Q: What does r2SCAN give for a metal with a share of the trapped electrons at interstitial H (charge -1; with two electrons trapped on metals) in amorphous phase of In-Ga-Zn-O with 2:2:1 cation stoichiometry (remark: such values missed their lab check; a learned potential made the glass; some sites may ionize in a larger cell; some sites aren't minima in HSE06; some sites include a lasting rearrangement of the glass; most sites are probably less stable than at charge +1)?
A: The maximum absolute ⁷¹Ga quadrupolar coupling constant C_Q among 10 sites where that atom is Ga is 33.5 MHz and the 1σ dispersion of the absolute quadrupole coupling constant C_Q of gallium-71 over 10 sites occupied by gallium is 6.3 MHz.

Task: estimate the r2SCAN+rVV10 result for a C atom (bonded to H and 2 C; one of 3 alike) of gaseous tris(acetylacetonato)cobalt (Co(acac)3) (isolated gas-phase molecule).
Answer: carbon–hydrogen bond length 1.08 angstrom and d_C-C 1.40 angstrom

Q: What does r2SCAN+rVV10 give for a free-standing (010) film of 12 cation layers cut from polar orthorhombic (Pca21) ZrO2 (polar axis c, bare) (remark: not checked against measurements)?
A: The layer-averaged bond length for cation layer 1 (layer 1 outermost, both faces averaged) is 2.088 angstrom, the layer-averaged bond length for cation layer 2 (layer 1 outermost, both faces averaged) is 2.146 angstrom, the layer-averaged bond length for cation layer 3 (layer 1 outermost, both faces averaged) is 2.153 angstrom, the layer-averaged bond length for cation layer 4 (layer 1 outermost, both faces averaged) is 2.148 angstrom, the layer-averaged bond length for cation layer 5 (layer 1 outermost, both faces averaged) is 2.148 angstrom and the layer-averaged bond length for cation layer 6 (layer 1 outermost, both faces averaged) is 2.148 angstrom.

Task: estimate the optB88-vdW//rev-vdW-DF2 result for SiH3SiH2SiH2 on (131)-oriented C54 TiSi2 with a mixed Si/Ti terminating layer (crystal axes chosen so that a < b < c) (remark: the same calculation in rev-vdW-DF2 missed its lab check; a bond is so stretched that an adsorbate may be little more than its pieces).
Answer: ΔE_form (ref. SiH4(g) and H2(g)) -2.12 eV

Q: What does transition-state theory on optB88-vdW//r2SCAN+rVV10 give for the reaction O-H* + IMe → O* and (IMe·H)* (IMe = 1,3-dimethylimidazol-2-ylidene) on amorphous Al2O3 with 7.2 OH per nm² (1.11 nm² cell, gas at 10 Pa) (remark: r2SCAN+rVV10 missed its lab check on sticking probabilities; no saddle was found; one patch of a glass that a learned potential made; the product can fall back, so it assumes a further step that takes 1 s; the slab has a lower form)?
A: The log10 of the net turnover frequency in s⁻¹ at 150 °C, neglecting competing reactions is -0.5, the log10 of the net turnover frequency in s⁻¹ at 250 °C, neglecting competing reactions is -0.4, the log10 of the net turnover frequency in s⁻¹ at 350 °C, neglecting competing reactions is -0.4 and the log10 of the net turnover frequency in s⁻¹ at 450 °C, neglecting competing reactions is -1.3.

Q: What does r2SCAN+rVV10 give for a short-circuited Ir(001)/KNbO3(001)/Ir(001) capacitor with a tetragonal P4mm film (17 cation planes thick, ending in KO, fcc Ir strained to fit the film, abrupt single-domain model, planes counted from the interface that the polarization points away from) (remark: not checked against measurements)?
A: The out-of-plane polar cation–anion displacement in cation layer 7 is 0.08 angstrom, the out-of-plane polar cation–anion displacement in cation layer 8 is 0.14 angstrom, the out-of-plane polar cation–anion displacement in cation layer 9 is 0.08 angstrom, the out-of-plane polar cation–anion displacement in cation layer 10 is 0.14 angstrom, the out-of-plane polar cation–anion displacement in cation layer 11 is 0.08 angstrom and the out-of-plane polar cation–anion displacement in cation layer 12 is 0.14 angstrom.

Q: What does PBEsol ΔSCF on r2SCAN geometries give for an O atom (bonded to 1 Al at 1.77 Å and 2 Hf at 2.12 to 2.16 Å; bonded to the added Al; 2.1 Å into the amorphous HfO2 from the electrode's outer plane) at Al on Ti's site (0.9 Å outside the electrode's outer plane) in a stack of amorphous HfO2 layer between (001)-oriented TiN electrodes with an additional 5.2 oxygen atoms per square nanometre (remark: atoms' shifts narrowly missed their lab check; one small model of the interface; the stack has a lower, rebuilt form; includes a wider rearrangement of the stack; atoms move off their sites; the oxide's binding energies are probably too high)?
A: The EB(O 1s) relative to EF, calibrated to one measured peak is 530.14 eV.

Task: estimate the DD-r2SCAN result for Au on Si's site in beta-Si3N4 (P63/m) (net spin 0 μB at charge -1 and 1 μB at charge -2, in a metastable form at charge -1) (remark: a lower electronic state was found; such values missed their lab check).
Answer: vertical emission energy for recombination of a conduction band electron with the defect in charge state -1 3.73 eV, E_abs for electron photoemission to the conduction band from q = -2 (vertical) 5.11 eV, classical (Franck-Condon) emission energy for radiative hole capture at charge -2 1.84 eV and vertical hole photoionization energy of the defect in charge state -1 3.22 eV

Task: estimate the DD-r2SCAN result for a N atom occupying an O lattice site in monoclinic HfO2 (O site, CN = 3 (Hf), d_avg = 2.08 Å, M = 0 μB (q = +3), 1 μB (q = +2), metastable at q = +3) (remark: one charge is never the lowest (negative U); a lower electronic state was found; the host also self-traps holes; such barriers missed their lab check, and real ones can be far lower).
Answer: classical barrier for hole capture at charge state +2 (configuration-coordinate diagram) 0.08 eV and Marcus activation energy for hole capture by the defect in charge state +2 0.09 eV

Task: estimate the rev-vdW-DF2 result for the reaction MoCl* + H* → Mo* + HCl* on Si-terminated hexagonal MoSi2(10-11) (remark: this method puts whole depositions too far uphill).
Answer: ΔE_rxn (species adsorbed separately) 2.26 eV

Q: What does r2SCAN ΔSCF on r2SCAN+rVV10 geometries give for an N atom (in C2H6N; bonded to 2 C, and to Ti of the surface) of reacted Sn(NMe2)4 (split into C6H18N3Sn (on Ti) and C2H6N (on Ti)) on clean (100) surface of TiN (at a coverage of 0.86/nm²) (remark: not checked against measurements; other products may be lower)?
A: The N 1s BE shift vs. N bonded to 2 C and Sn in Sn(NMe2)4(g) (WF of adsorbate-free surface added) is -2.85 eV, the initial-state N 1s binding-energy shift vs. N bound to 2 C and Sn in Sn(NMe2)4(g), with the adsorbate-free surface's work function added is -0.81 eV and the final-state (screening) part of the N 1s shift (relative to N bonded to 2 C and Sn in gaseous Sn(NMe2)4, after adding the adsorbate-free surface's work function) is -2.04 eV.

Task: estimate the B2GP-PLYP-D3(BJ)//ωB97X-D3(BJ) result for gaseous MoO2MeCl (name: chloro(methyl)dioxomolybdenum) (remark: not checked against measurements; spin-contaminated).
Answer: ionization energy without geometry relaxation 11.86 eV

Q: What does HSE06 on r2SCAN geometries give for a Zn atom (bonded to 4 O; 3.67 Å from the defect) at interstitial H (charge +1; as a hydroxyl; nearest metals In at 2.6 Å, In at 2.6 Å, Zn at 3.7 Å, Zn at 3.7 Å and Zn at 3.8 Å) in InGaZnO4 (amorphous, low density, 4.75 g/cm³) (remark: such values missed their lab check; a learned potential made the glass)?
A: The C_Q(⁶⁷Zn) is -16.7 MHz.

Task: estimate the ωB97M-V//PBE0-D3(BJ) result for the gas-phase reaction SeMe(NHtBu) → SeMe + NHtBu (remark: not checked against measurements).
Answer: reaction enthalpy for bond cleavage at 298 K 222.3 kJ mol⁻¹, Gibbs free energy of reaction at 298 K and 1 bar 170 kJ mol⁻¹, Gibbs free energy of reaction at 500 K and 1 bar 133 kJ mol⁻¹ and Gibbs free energy of reaction at 700 K and 1 bar 97 kJ mol⁻¹

Task: estimate the ωB97M-V//ωB97X-D3(BJ) result for the bimolecular gas-phase exchange In(CH3)3 + Al(CH3)2Cl → In(CH3)2Cl + Al(CH3)3 (remark: not checked against measurements).
Answer: enthalpy change of the reaction at 298 K 11.0 kJ mol⁻¹, reaction free energy ΔG at 100 °C and 1 bar 15.6 kJ mol⁻¹, reaction free energy ΔG at 200 °C and 1 bar 16.9 kJ mol⁻¹, reaction free energy ΔG at 300 °C and 1 bar 18.1 kJ mol⁻¹ and reaction free energy ΔG at 400 °C and 1 bar 19.4 kJ mol⁻¹

Q: What does r2SCAN+rVV10 give for GaN, layered hexagonal, buckling suppressed by constraint, cation-site dopants Zn (25%) and Hf (25%) (fully relaxed Ga24Zn12Hf12N48 supercell, one special quasi-random structure) (remark: not checked against measurements)?
A: The E − Ewz is 191.7 meV per formula unit.

Task: estimate the r2SCAN+rVV10//rev-vdW-DF2 result for cyclic CH2CH2CH2CH2CH2CH adsorbed on Si-terminated Mo5Si3(110) (remark: the same calculation in rev-vdW-DF2 missed its lab check).
Answer: ΔE_form (ref. CH4(g) and H2(g)) 4.20 eV

Task: estimate the PBEsol on r2SCAN+rVV10 geometries result for a free-standing (101) film of 8 cation layers cut from tetragonal (P42/nmc) Hf0.5Zr0.5O2 (indexed on a 3.6 × 3.6 × 5.2 Å cell, Hf and Zr in alternate planes, with 4 H2O taken up on each face per 45 Å² cell) (remark: the same calculation in r2SCAN+rVV10 missed its lab check).
Answer: specific surface energy (mean of both faces, relative to the crystal and free H2O at 0 K) -0.34 J/m^2 and E_ads per H2O on the clean slab (negative if exothermic) -1.095 eV

Q: What does harmonic transition-state theory on RPBE//rev-vdW-DF2 give for the bond scission of adsorbed CH3C(CH2)(O)C(CH2)CH2 that gives CH3C(CH2)(O)C(CH)CH2* and H* on ruthenium (10-11)?
A: The log10 kf(200 °C) in s⁻¹ is 8.3, the log10 kf(300 °C) in s⁻¹ is 9.1, the log10 kf(400 °C) in s⁻¹ is 9.7 and the log10 kb (s⁻¹ per site, unit coverages) at 300 °C is 6.0.

Task: estimate the scalar-relativistic PBE0 result for a pair of neutral Co and Sr atoms in vacuum (ΔE = E_pair − ΣE_atom, lowest electronic state identified) (remark: not checked against measurements).
Answer: energy relative to the separated atoms at R = 1.2 Å 37.79 eV, energy relative to the separated atoms at R = 1.3 Å 22.81 eV, energy relative to the separated atoms at R = 1.4 Å 13.59 eV, energy relative to the separated atoms at R = 1.5 Å 8.051 eV, energy relative to the separated atoms at R = 1.6 Å 4.853 eV and energy relative to the separated atoms at R = 1.8 Å 1.934 eV

Q: What does ωB97M(2) with measured sublimation enthalpies and rev-vdW-DF2's formation energy of the solid give for the reaction Ti(N(CH3)2)2Cl2(g) + 11/3 [Al(CH3)2Cl]2(g) + 9/2 H2(g) → Al3Ti(s) + 11/3 Al(CH3)Cl2(g) + 2/3 AlCl3(g) + 2 CH3NCH2(g) + 11 CH4(g) (remark: the same calculation in ωB97M-V missed its lab check)?
A: The enthalpy of reaction at 298 K is 0.95 eV.

Task: estimate the r2SCAN+rVV10 result for a Zn atom (in C6H18HfN3OZn; bonded to O and N, and to 2 O of the surface) of the adsorbed product of the step Zn-O-H* + Hf(NMe2)4 → Zn-O-Hf(NMe2)3* + HNMe2 (earlier: ZnMe2 binds at O-H and loses Me as CH4, then H2O replaces the grafted group's Me with OH, releasing CH4) on OH-terminated α-cristobalite SiO2(101) bearing 4.9 single Si–OH groups per square nanometer (at a coverage of 0.61/nm²) (remark: the product may have lower forms).
Answer: zinc–oxygen bond length 1.96 angstrom, zinc–nitrogen bond length 2.08 angstrom, d_min(Zn_ads–O_surf) 1.83 angstrom, largest Zn(adsorbate)–O(surface) bond distance 2.17 angstrom and vertical distance above the highest heavy atom of the adsorbate-free surface 0.8 angstrom

Task: estimate the ωB97M-V//PBE0-D3(BJ) result for the gas-phase reaction [TiEt4]2 → 2 TiEt4 (remark: not checked against measurements; the dimer is a loose pair).
Answer: Δ_dissH(298 K) 20.8 kJ mol⁻¹, Gibbs free energy of reaction at 298 K and 1 bar -39 kJ mol⁻¹, Gibbs free energy of reaction at 500 K and 1 bar -85 kJ mol⁻¹ and Gibbs free energy of reaction at 700 K and 1 bar -130 kJ mol⁻¹

Q: What does r2SCAN give for a Ga atom (bonded to 5 O; 2.55 Å from the defect) at interstitial H (charge -1; as a hydroxyl; nearest metals Ga at 2.6 Å, Ga at 2.6 Å, Ga at 2.7 Å, Ga at 2.8 Å and Ga at 2.8 Å) in amorphous ternary oxide containing indium and gallium in a mole ratio of 1 to 5 (remark: such values missed their lab check; a learned potential made the glass; metals trap two of the electrons, and in HSE06 such forms are almost never as stable as charge +1; includes a lasting rearrangement of the glass)?
A: The quadrupole interaction constant C_Q of the ⁷¹Ga nucleus is 11.3 MHz and the electric field gradient asymmetry parameter is 0.81.

Q: What does r2SCAN+rVV10//rev-vdW-DF2 give for Hhfac adsorbed on Al-terminated θ-CuAl2(001) (Hhfac: hexafluoroacetylacetone (enol)) (remark: the same calculation in rev-vdW-DF2 missed its lab check on binding energies)?
A: The harmonic ΔG_ads at 200 °C, 10 Pa is -1.78 eV, the harmonic ΔG_ads at 300 °C, 10 Pa is -1.47 eV and the harmonic ΔG_ads at 400 °C, 10 Pa is -1.16 eV.

Task: estimate the RPBE//rev-vdW-DF2 result for the reaction Rh(EtCp)(cod)(g) → Rh(s) + 39/4 C(s) + 21/4 CH4(g) (cod: 1,5-cyclooctadiene) (remark: this method missed its lab check, putting depositions too far uphill).
Answer: ΔEel for the reaction -4.87 eV, Gibbs reaction energy at 200 °C, all gases at 1 bar each -7.90 eV, Gibbs reaction energy at 300 °C, all gases at 1 bar each -8.46 eV and Gibbs reaction energy at 400 °C, all gases at 1 bar each -9.00 eV

Q: What does RPBE//rev-vdW-DF2 give for SiH2Cl2 on Mo(111) (remark: the same calculation in rev-vdW-DF2 missed its lab check on binding energies; some starts fell apart, so it may be short-lived)?
A: The harmonic ΔG_ads at 200 °C, 10 Pa is 0.04 eV, the harmonic ΔG_ads at 300 °C, 10 Pa is 0.30 eV and the harmonic ΔG_ads at 400 °C, 10 Pa is 0.54 eV.

Q: What does DD-PBE0 on HSE06 geometries give for a nitrogen–boron divacancy (Va_N–Va_B) in c-BN (charge +1, spin 1/2, about Cs symmetry, nucleus: B with 4 N at 1.47 to 1.60 Å, 3.06 Å from the atom with the most spin, mean of 2 alike)?
A: The isotropic ¹¹B hyperfine coupling constant is -3.82 MHz, the ¹¹B anisotropic hyperfine constant b (A∥ = a + 2b) is 0.75 MHz, the ¹¹B nuclear quadrupole coupling eQV_zz/h is -1.36 MHz and the net spin within the atom's Voronoi cell is -0.002 electrons.

Task: estimate the RPBE on rescaled rev-vdW-DF2 geometries result for one Ti atom replacing one Si atom 1.9 Å under the Si-terminated (011) face of PtSi (unit cell with b < a < c) (remark: the same calculation in rev-vdW-DF2 missed its lab check on pure metals).
Answer: substitutional energy of Ti at the Si site (μ_Ti and μ_Si from the pure solids) 0.36 eV and ΔE_seg (this site minus the equivalent site at 5.1 Å depth) 0.09 eV

Q: What does DD-RSH-CAM give for a B atom occupying a Ge lattice site in cristobalite-like GeSe2 (I-42d) (remark: a further charge may be stable; this method missed its lab check)?
A: The most positive stable charge state is 1 e and the minimum stable charge state is -1 e.

Q: What does PBEsol give for the non-close-packed step running along [11-2] on the (111) surface of Al3Sc (L12 structure, unreconstructed, one layer high, from the vicinal (132) surface with terraces 5.8 Å wide, lowest-energy edge termination in PBEsol at midway chemical potentials, whose least coordinated atom is Sc with 6 neighbours, with 0.33 more Sc atoms per period than the crystal and its terraces would have, for the Al atom with 6 neighbours within 3.46 Å)?
A: The atomic shift from the bulk-truncated position perpendicular to the vicinal plane (positive toward the vacuum) is -0.16 angstrom and the mean bond-length relaxation (d − d_bulk)/d_bulk is -2.7 %.

Q: What does PBE0-D3(BJ)//ωB97X-D3(BJ) give for the gas-phase dissociative electron attachment e⁻ + Mo(cod)(CO) → Mo(cod)⁻ + CO (cod: 1,5-cyclooctadiene) (remark: not checked against measurements; a ground state's spin is unsure)?
A: The thermochemical onset at 0 K is 1.11 eV.